DFT results

formula & case & functional & remark & log10 of the net rate per site in s⁻¹, ignoring competing reactions (250 °C) & log10 of the net rate per site in s⁻¹, ignoring competing reactions (400 °C) & log10 of the net rate per site in s⁻¹, ignoring competing reactions (550 °C) \\
\hline
a-SiO$_{2}$ with an OH site density of 4.1 sites/nm² & reaction O-H* + MoO2Br2 → O-MoO2Br* + HBr at a full inhibitor layer of (dimethylamino)trimethylsilane (bound by SiMe3(NMe2) + H* → SiC3H9* + C2H7N; 2.8 per nm²), 1.45 nm² cell, gas at 10 Pa & transition-state theory on rev-vdW-DF2//r2SCAN+rVV10 & not checked against measurements; one patch of a glass that a learned potential made; the slab has a lower form; with estimated vibrations & -11.9 & -9.5 & -8.0 \\